Simulation summary

| Compound | Symmetry | Functional | Highest magnetic moment on any atom [μB] | μ0M [T] | Magnetic energy difference ΔE = E_other − EFM (lowest-energy other order) [meV per magnetic atom] |
|---|---|---|---|---|---|
| Fe₃GaK₄O₈ | P4̄, no. 81 | r2SCAN+U | 3.72 | 0.00 | -209 |